PBEsol gives TiPtAu (I4mm) a C13 of 151.0 GPa, a C33 of 309.2 GPa, a C44 of 86.36 GPa and a Poisson's ratio (Voigt–Reuss–Hill average) of 0.364.